Simulation summary

| formula | symmetry | theory | remark | mixing energy relative to Ir4Ni4Ge3Si5 and Ir4Pd4Ge3Si5 in the Pm structure [meV atom⁻¹] |
|---|---|---|---|---|
| Ir4Ni2Pd2Ge3Si5 | Pm | PBE | doubtful: it includes the strain energy of another functional's geometry | 7.861 |